Computed values

OH-containing amorphous SiO2 (OH/Si molar ratio 1/6, cell composition Si36O75H6), reaction Si-O + CH3OH → Si-OCH3 + H-O of one molecule with one Si-O bond, initial adsorbate-free structure, one representative bond, r = 1.62 Å, attacked atom Si (neighbors O ×4), leaving atom O (neighbors Si ×2, bond angle 128°) by r2SCAN+rVV10 (remark: the glass is a bond-switching model) -> attacked-Si Bader charge 3.26 e, AIM charge on the departing oxygen atom -1.63 e
ordered Ga0.75Al0.25P (P-43m), Ba substitutional on Al (Ba_Al), ordered phase of the alloy by DD-RSH-CAM (remark: this method missed its lab check on levels) -> ZPL position for electron capture by a center of charge 0 1.39 eV, structural relaxation energy after a defect of charge 0 captures an electron 0.31 eV, mean phonon energy Eph for capture of an electron by the 0 charge state 20 meV, configuration-coordinate crossing-point barrier for electron capture by the 0 charge state 0.93 eV, emission peak energy for radiative electron capture in charge state 0 1.08 eV, free-to-bound emission linewidth at 300 K (electron capture in charge state 0) 0.31 eV
oxygen vacancy with 2 adjacent Hf replaced by 2 Al near the interface between amorphous HfO2 and amorphous InGaZnO4, 0.0 Å from interface 1 on the amorphous HfO2 side by r2SCAN (remark: one site in one model; a metastable level in HSE06; the glass itself may hold the carrier; the defect moves or rebonds away from this site; involves a charge at which the stack's own anions bond to each other; an unsure charge correction; the same calculation in HSE06 missed its lab check) -> ε(+2/+1) − E_VBM, a-InGaZnO4 0.43 eV
reaction WCp2* → W(Cp)* + (Cp)* on W(110) by harmonic transition-state theory on rev-vdW-DF2 (remark: this method missed its lab check on barriers; an adsorbate's ring lies on the surface, and has nearly left its metal) -> log10 k_fwd (s⁻¹) at 200 °C 2.9, log10 k_fwd (s⁻¹) at 300 °C 4.7, log10 k_fwd (s⁻¹) at 400 °C 6.0
indium zinc oxide (amorphous, 5 In per 1 Zn), Zn atom (neighbours O at 2.03, 2.09, 2.10 and 2.15 Å; H at 1.76 Å; nearest metal Zn at 2.79 Å; 1.76 Å from the defect) at interstitial H (charge -1; as H on metal; nearest metals Zn at 1.8 Å, In at 2.0 Å, In at 3.3 Å, In at 3.3 Å and In at 3.4 Å) by HSE06 on r2SCAN geometries (remark: such values missed their lab check; a learned potential made the glass; usually not the lowest form at this charge) -> ⁶⁷Zn NMR quadrupolar coupling parameter C_Q 12.4 MHz, quadrupolar asymmetry parameter ηQ 0.10
(V_O + H) near the interface of polar-oriented GaN with overlying SiO2, a-SiO2/GaN(000-1) N-face, interface 2, 1.4 Å into the a-SiO2 by HSE06 (remark: one site in one model; not checked against measurements) -> energy gain on capture of a free H atom (positive if bound) without change of the charge state 0 0.81 eV
hydroxylated m-HfO2(-111) slab carrying 2.3 terminal OH and 2.3 bridging OH groups per square nanometre, reaction O-H* + ZrI4 → O-ZrI3* + HI (first ligand exchange), A_cell = 1.31 nm² by RPBE//r2SCAN+rVV10 (remark: r2SCAN+rVV10 missed its lab check on barriers; other bonds change too) -> Ea from the initial state of the path 0.81 eV, relative energy of the TS (separated reactants = 0) 0.67 eV, reverse energy barrier starting from an intermediate 0.94 eV, overall energy barrier including desorption (largest rise from any state to a subsequent one) 0.81 eV
sphalerite (ZnS), C substitutional on Zn (C_Zn) by r2SCAN with HSE06 band edges -> maximum stable charge state, q_max 2 e
silylation channel of the gas-phase MoOF4 + Si2Cl6 reaction leading to MoO(SiCl3)F3 + SiCl3F by PW6B95-D3(BJ)//ωB97X-D3(BJ) (remark: not checked against measurements) -> enthalpy change from reactants to products at 298 K -47.9 kJ/mol
diamond-cubic Ge, N-Al pair (N_Ge–Al_Ge), lowest formation energy configuration for each q by DD-r2SCAN -> (0/2-) charge transition level above the VBM 0.41 eV, pressure coefficient of the energy separation from the VBM up to the (0/-2) level 25 meV/GPa, linear pressure coefficient of E_CBM − ε(0/-2) 24 meV/GPa
RuSi (Pm-3m), Rh on Ru's site by RPBE on r2SCAN geometries (remark: not checked against measurements) -> dissolution energy of Rh with elemental bulk Rh and Ru as reference states 0.20 eV
reaction Cu(hfac)(cod)* → Cu(cod)* + hfac* on Al/Cu-terminated θ-CuAl2(101), cod: 1,5-cyclooctadiene, hfac: hexafluoroacetylacetonate by rev-vdW-DF2 (remark: this method puts whole depositions too far uphill; the surface itself rearranges) -> reaction energy with each species adsorbed separately -0.51 eV
S substituting for Si at the (211) twin boundary in C11b WSi2, substituting for Si 3.4 Å from the boundary plane, one solute atom per 0.85 nm² by r2SCAN (remark: not checked against measurements) -> solute segregation energy, referenced to a substitutional site in bulk WSi2 (negative values favour segregation) -0.20 eV
reaction HfCp2NCl* → HfCp2N* + Cl* on Hf/N-terminated HfN(100) by RPBE//rev-vdW-DF2 (remark: this method puts whole depositions too far uphill; an adsorbate's ring lies on the surface, and has nearly left its metal) -> reaction energy with each species adsorbed separately 0.48 eV
ZnGaInO4 (P2/m), Sn-N pair (Sn_In–N_O), ordered-cation model, In site coordinated by 6 O at 2.19 Å on average and O site by 3 In and 1 Zn at 2.12 Å on average, total magnetization 2 μB (q = +2) and 1 μB (q = +1), q = +1 in a metastable geometry by HSE06 (remark: one charge is never the lowest (negative U); the pair isn't bound at some charges; from an extrapolated curve; such barriers missed their lab check, and real ones can be far lower) -> electron capture barrier Eb (classical, CCD, initial charge state q = +2) 0.53 eV
1L PbGeSSe (SnS-type, top Ge/S, bottom Pb/Se), nonpolar reference, fully relaxed by PBEsol (remark: not checked against measurements) -> energy relative to the polar phase 180.86 meV per 4-atom cell
Si(OEt)4 adsorbed on a free monolayer of WS2, molecular adsorption, coverage 0.72 nm⁻² by ωB97M-V//r2SCAN+rVV10 (remark: not checked against measurements) -> adsorption energy (negative if bound) -0.89 eV
abstraction reaction Pt(CH3)2(CO)2 + O → Pt(CH2)(CH3)(CO)2 + OH in the gas phase by r2SCAN-D4//ωB97X-D3(BJ) (remark: the same calculation in ωB97M-V missed its lab check on transition metals' reaction enthalpies) -> enthalpy change from reactants to products at 298 K -47.7 kJ/mol
chlorinated rutile TiO2(110) (2.6 terminal Cl/nm², 2.6 bridging Cl/nm²), etch step *TiCl2 + HCl(g) → *TiCl2-Cl + H (on 1 O), where Cl is shared with Ti (HCl splitting its H-Cl bond), before the step, one Ti at the site has bonded neighbors O at 1.83, 1.84, 1.96, 2.01 Å and Cl at 2.47, 2.50 Å, simulation cell area 1.15 nm² by RPBE//r2SCAN+rVV10 (remark: not checked against measurements; a higher saddle may lie on the way; includes the strain of a crowded layer; other bonds change too; sensitive to the slab's thickness; the product isn't quite the equation's; the saddle covers only a later part of the step; the saddle covers only part of the step) -> Eb,rev 0.64 eV
amorphous Ga-Zn oxide (Ga:Zn = 2:1), Zn atom (neighbours O at 2.07, 2.08, 2.08 and 2.20 Å; H at 1.83 Å; nearest metal Zn at 3.10 Å; 1.72 Å from the defect) at an O vacancy holding one H (charge 0; as H on metal; the missing O was bonded to 2 Ga and 1 Zn; nearest metals Zn at 1.7 Å, Ga at 2.1 Å, Ga at 2.5 Å, Ga at 3.0 Å and Ga at 3.2 Å) by HSE06 on r2SCAN geometries (remark: a learned potential made the glass; it may ionize in a larger cell; this form is never the stable one in HSE06) -> site-projected s spin magnetisation (PAW sphere) 0.021 electrons, p-orbital spin population in the atom's PAW sphere 0.012 electrons, nd↑ − nd↓ in the atom's PAW sphere 0.004 electrons
cubic BAs (F-43m), Sc substitutional on B (Sc_B), charge 0, atom: B with 4 As at 2.04 to 2.11 Å and 1 Sc at 2.67 Å, 2.7 Å from the defect by HSE06 ΔSCF on r2SCAN geometries (remark: such values missed their lab check, which had only other elements; one k-point can split like atoms by about 0.3 eV) -> B 1s core-level shift relative to the perfect crystal 0.24 eV
interstitial oxygen in amorphous In2O3, site hosting a peroxo group at defect charge 0, one O bound to two In (2.15, 2.40 Å) and the other to three In (2.20, 2.23, 2.26 Å) by HSE06 (relaxed in HSE06) (remark: a learned potential made the glass; not checked against measurements, and a related check on crystals missed; the RPA puts such levels lower in energy; one site in one model) -> (0/2-) charge transition level below the CBM 0.56 eV
a-Ga2O3, O atom (bonded to 3 Ga at 1.85 to 1.96 Å), undefected host, quenched structure no. 5 by LAK on r2SCAN geometries (remark: such values missed their lab check; a learned potential made the glass) -> electric quadrupole coupling constant C_Q of the O-17 nucleus 4.69 MHz
initially clean Si(100)-p(2×2) with buckled dimers after adsorption of 3.4 S atoms per nm², removal of one surface atom as SiS(g), 1.18 nm² slab cell by r2SCAN+rVV10 (remark: not checked against measurements; a rebuilt layer, which a real surface needn't reach; an upper bound) -> removal energy at the easiest site found, with any ligands taken from the surface 4.20 eV
Ta5N6 (P63/mcm), V_N–F complex, F adjacent to 4 Ta and 4 N, including the cost of creating the N vacancy, relative to gas-phase F2 and pure nitrogen by r2SCAN+rVV10 on rescaled r2SCAN geometries (remark: not checked against measurements; the real crystal is probably full of vacancies, unlike this ideal one) -> heat of solution without zero-point correction -0.43 eV, energy of solution corrected for zero-point vibrations using r2SCAN frequencies -0.41 eV
C-type Y2O3, vacancy-vacancy pair (Va_Y–Va_O), charge -2, spin 1/2, on the Y site with 6 O at a mean 2.28 Å, about C1 symmetry, nucleus: Y with 5 O at 2.22 to 2.30 Å, 4.2 Å from the atom with the most spin by DD-PBE0 on HSE06 geometries -> Voronoi spin population of the atom 0.266 electrons
a-In–Ga–Zn–O with cation ratio In:Ga:Zn = 4:2:3, O atom (of those within 4 Å) whose 1s level changes most at an O vacancy (charge 0) by LAK with a full core hole on r2SCAN geometries (remark: such values missed their lab check; a learned potential made the glass; some sites may ionize in a larger cell; some sites include a lasting rearrangement of the glass) -> 1σ spread in the O K-edge centroid shift across 23 sites 0.17 eV, shift of the O K-edge absorption centroid relative to the same atom without the defect, mean over the 3 sites bonded to 2 In, 1 Ga and 1 Zn -0.09 eV, 4-site average of the K-edge NEXAFS centroid shift for O bonded to 3 In and 1 Zn, with respect to the same atom in the defect-free cell -0.06 eV, shift of the O K-edge absorption centroid relative to the same atom without the defect, mean over the 4 sites bonded to 1 In, 1 Ga and 1 Zn 0.16 eV
O vacancy with added N near the amorphous HfO2/amorphous SiO2 interface, 2.7 Å from interface 1 on the amorphous HfO2 side by HSE06 (remark: one site in one model; shallow levels aren't counted; the passivant doesn't stay bonded at the defect; the defect moves or rebonds away from this site; includes a wider rearrangement of the stack; a more oxidized form may be more stable) -> stable charge state at the VBM of amorphous HfO2 5 e, defect charge state with the Fermi level at the conduction band edge of amorphous HfO2 -1 e
a-In–Ga–Zn–O with cation ratio In:Ga:Zn = 1:2:1, Ga atom (bonded to 4 O; 3.57 Å from the defect) at an O vacancy (charge +2; the missing O was bonded to 1 In and 2 Ga; nearest metals Ga at 2.1 Å, Ga at 2.3 Å, In at 3.2 Å, In at 3.4 Å and Ga at 3.5 Å) by HSE06 on r2SCAN geometries (remark: such values missed their lab check; a learned potential made the glass; the structure isn't a minimum in HSE06; includes a lasting rearrangement of the glass) -> C_Q (e²qQ/h) of ⁷¹Ga -9.8 MHz
amorphous In-Ga-Zn oxide (In:Ga:Zn = 5:1:6), O atom (of a hydroxyl; neighbours In at 2.14 Å (which has 6 O), In at 2.40 Å (5 O); H at 0.988 Å; 0.99 Å from the defect) at an O vacancy holding two H (charge +2; as one H on metal and a hydroxyl; the missing O was bonded to 2 In and 1 Ga; nearest metals Ga at 1.8 Å, In at 2.3 Å, In at 2.4 Å, Zn at 3.4 Å and Zn at 3.7 Å) by HSE06 ΔSCF on r2SCAN geometries (remark: a learned potential made the glass; without the cell's charged background, about 0.2 eV higher per unit of positive charge) -> EB(O 1s) − ⟨EB(O 1s, defect-free film)⟩ 0.92 eV
wurtzite Al0.75Sc0.25N doped with Si (6.25% of cation sites), charge-compensated by cation vacancies (2.08% of cation sites), (0001)-oriented film at 0% epitaxial strain, biaxial, one Al32Sc12Si3N48 special quasirandom structure, uniform switching through the hexagonal layered (h-BN-type) phase by LDA (remark: not checked against measurements) -> ferroelectric switching barrier 242.3 meV per formula unit, total energy change on polarization reversal with the dopant configuration frozen -1.6 meV per formula unit, spontaneous polarization Ps (half the switched charge along c) 116.5 μC/cm²
pristine Pt(111), ordered monolayer of the carboxylic acid C13H10O2 (R-COOH → RCOO* + ½ H2, R = biphenyl-4-yl), coverage 4.28 molecules nm⁻², 2 per surface cell by rev-vdW-DF2 (remark: not checked against measurements) -> reaction energy per molecule relative to the uncoated surface and gas-phase molecules (negative = favorable) -0.89 eV, ΔE_rxn per unit area (vs uncoated surface + gas, negative if exothermic) -3.8 eV/nm², φ (uncoated substrate) 5.98 eV